r2SCAN gives the 12 non-hydroxyl O atoms (those within 4 Å of the defect) at interstitial H (charge +1; as a hydroxyl; nearest metals Ga at 2.5 Å, Zn at 2.5 Å, Zn at 2.7 Å, Ga at 2.7 Å and Ga at 2.8 Å) in InGaZnO4 with an amorphous structure (remark: not checked against measurements; a learned potential made the glass; includes a lasting rearrangement of the glass; without the cell's charged background, about 0.2 eV higher per unit of positive charge) an average initial-state O 1s BE shift vs. the same atoms in the defect-free cell of 0.15 eV.